Within rSCAN, Ca₂MgAl₂Se₆ (#1) (remark: doubtful: it includes the strain energy of another functional's geometry) is found to have a ΔH_mix relative to Mg₃Al₂Se₆ (R3) and Ca₃Al₂Se₆ (R3) of 25.83 meV per atom.